{"formula": "AlBrCl2(ads) → AlBrCl(ads) + Cl(ads) on Al-terminated Al3Ta(110)", "xc": "r2SCAN+rVV10//rev-vdW-DF2", "remark": "this method puts whole depositions too far uphill", "reaction energy (each species adsorbed separately) [eV]": 0.53}
{"formula": "gaseous InHI2", "case": "name: hydridodiiodoindium", "xc": "PBE0-D3(BJ)//ωB97X-D3(BJ)", "remark": "not checked against measurements", "vertical ionization energy [eV]": 9.20, "adiabatic ionization energy [eV]": 8.95, "adiabatic electron affinity [eV]": 1.86}